{"compound": "aminated monoclinic HfO2(001) with 3.8 × 10¹⁴ cm⁻² bridging NH2 and 3.8 × 10¹⁴ cm⁻² bridging OH", "system": "surface Hf atom (bonded to 5 O, and to O of the adsorbate; 1.4 Å below the adsorbate-free surface's top heavy atom) beside reacted W(CO)6 (turned into C6H2NO6W (with NH2 from the slab, on Hf)), adsorbed at an areal density of 0.95/nm²", "method": "HSE06 ΔSCF on r2SCAN+rVV10 geometries", "remark": "its lab check passed, but had no case like this; the surface is metastable, as it has a lower form; other products may be lower; less sure for a transition metal in a compound", "core-level Hf 4f7/2 binding-energy shift (relative to the substrate's own line) [eV]": -0.04}